Computed values

crystal  system  theory  remark  ⁷¹Ga NMR quadrupolar coupling parameter C_Q [MHz]
a-InGaZnO₄  Ga atom (bonded to 5 O; 3.52 Å from the defect) at an O vacancy holding one H (charge +1; as H on metal; the missing O was bonded to 3 In and 1 Ga; nearest metals In at 2.2 Å, Ga at 2.3 Å, In at 2.3 Å, In at 2.7 Å and Ga at 3.6 Å)  HSE06 on r2SCAN geometries  such values missed their lab check; a learned potential made the glass  -16.0